Simulation summary

CsLaSeTe in R3m by DFT (PBEsol) -> ΔH_f -1.62 eV atom⁻¹